Calculated properties

H<sub>2</sub>SO<sub>4</sub>-assisted SiF<sub>3</sub>-N(SiH<sub>3</sub>)<sub>2</sub> + H2O reaction (aqueous Si–N cleavage, silicon nitride cluster model), microsolvated by 3 additional H2O, c(preassociated etchant) = 1 mol/L, associative path by ωB97M-V/SMD//B3LYP-D4 (remark: this method missed its lab check) => relative electronic energy of the pre-reactive complex (separated reactants set to zero) -29.7 kJ/mol, electronic energy change from the isolated reactants to the first TS (silicon–oxygen bond formation and hydrogen transfer) -24.4 kJ/mol, ΔE<sub>el</sub> (separated reactants → INT1 adduct) -35.5 kJ/mol, second-step (H transfer) transition-state electronic energy relative to the reactants at infinite separation -13.9 kJ/mol, electronic energy of the addition intermediate Int2 relative to the separated-reactant asymptote -46.4 kJ/mol, electronic energy of TS3 (Si–O bond formation) relative to separated reactants -24.9 kJ/mol